First-principles data

Mo substituting for Ru at the Σ3 (112)[11̄0] symmetric tilt grain boundary in CsCl-type RuAl, solute coverage of 4.59 nm⁻² by DFT (r2SCAN) (remark: the solute changed the boundary's structure) => d_min(Mo-Ru) 2.40 angstrom, d_min(Mo-Al) 2.58 angstrom, Q_Bader of solute Mo -0.20 e, grain boundary expansion relative to the clean boundary, measured along the boundary normal 0.09 angstrom